DFT results

| crystal | space group | functional | result |
|---|---|---|---|
| Na2HfSe3 | R-3 | r2SCAN+rVV10 | heat of formation -1.51 eV/atom |
| Ag2ZnI4 | Pmn21 | HSE06 | calculated smallest direct gap 3.20 eV |